Calculated properties

PtSn2HfS8 [P3m1] (biaxially strained by +3.6% in the (0001) plane) was studied in r2SCAN meta-GGA, where its median of the optical transition energies equals 4.444 eV.
GaNaTe2 [P-4m2] (biaxially strained by +1% in the (001) plane) was studied in HLE17, where its median of the optical transition energies equals 4.692 eV.
Within r2SCAN-L, PbGe3Te4 [Pm] (remark: doubtful: the cells may differ in a second way, such as a distortion that only some of them made, so their differences needn't come from the stated change) is found to have a median of the optical transition energies of 2.283 eV.
CaNiF6 [R-3] (+1.2% biaxial strain in the (11-20) plane) was studied in DFT (PBEsol), where its median of the optical transition energies equals 4.849 eV, its strain energy per atom equals 0.199 meV/atom and its mean in-plane normal stress in the tension-positive convention equals 0.673 GPa.
HgBaKSb [F-43m] was studied in N12-SX, where its median of the optical transition energies equals 2.340 eV.
Within M11-L, AlTlPo2 [I4/mcm] is found to have a median of the optical transition energies of 3.886 eV.
Within TASK, lead telluride (PbTe) [P6_3/mmc] (under uniaxial strain of +2% in the [0001] direction) is found to have a median of the optical transition energies of 3.342 eV.
Within r2SCAN meta-GGA, KCsTeF6 [P312] (under +3.6% shear between [0001] and [11-20]) is found to have a median of the optical transition energies of 9.300 eV, a strain energy per atom of 0.409 meV/atom and a shearing stress (τ) of 0.174 GPa.